DFT results

[r²SCAN on r²SCAN+rVV10 geometries] am-HfO2 with a surface OH concentration of 6.7 per nm², O atom (in a molecule with no bond to the surface; bonded to S; one of 2 alike) of intact adsorbed MeSO3H, at a coverage of 0.84/nm² (remark: one small patch, and a learned potential made the glass; at best metastable, as a reacted form is lower): Bader charge of O (ground state) = -1.32 e, Bader charge of O (with the core hole, counting its charge) = -0.72 e, adsorbate's gain of Bader electrons with the core hole (which overstates the charge transfer) = 0.11, range of the initial-state O 1s shifts over the like atoms (highest less lowest) = 0.34 eV
[r²SCAN on r²SCAN+rVV10 geometries] α-cristobalite SiO2(101) surface with 4.9 single silanol groups per nm², surface O atom (bonded to H and Si, and to Ga of the adsorbate; level with the adsorbate-free surface's top heavy atom) beside the adsorbed product of the step O-Ga(NMe2)2* + H → O-Ga(NMe2)* + HNMe2 (earlier: Ga(NMe2)3 monomer binds at O-H and loses NMe2 as HNMe2), at a coverage of 0.61/nm² (remark: the product may have lower forms): Bader charge of O (ground state) = -1.46 e, Bader charge of O (with the core hole, counting its charge) = -0.92 e